DFT results

When CrMnFeAl3Si3 (C2/m) is calculated with r²SCAN, the incompressibility is 181 GPa.